According to optB88-vdW, NbReSeTe3 (space group P3m1) has an average DOS within approximately ±0.2 eV of the Fermi level of 0.813 states/eV per atom and a spin polarization near the Fermi level of 2.48 %.
According to rev-vdW-DF2, PdSbSr (space group P-6m2) (uniaxial strain ∥ [1-100]: +3%) has an average DOS within approximately ±0.2 eV of the Fermi level of 0.534 states/eV per atom, a Fermi-surface average of vF of 5.536 10⁵ m/s, a strain-induced change in total energy of 5.792 meV per atom and a uniaxial normal stress (compression negative) of 2.179 GPa.
At the optB88-vdW level, CoFe2Ge (space group P4/mmm) (under biaxial strain of +1% in the (100) plane) shows an average DOS within approximately ±0.2 eV of the Fermi level of 0.947 states/eV per atom, a Fermi-surface average of vF of 1.860 10⁵ m/s, a spin polarization near the Fermi level of -69.93 % and a maximum spin magnetic moment on a single atom of 2.355 μ_B.
According to DFT-HSE06, Pd2InGa (space group Fm-3m) has an average DOS within approximately ±0.2 eV of the Fermi level of 0.316 states/eV per atom and a Fermi-surface average of vF of 11.00 10⁵ m/s.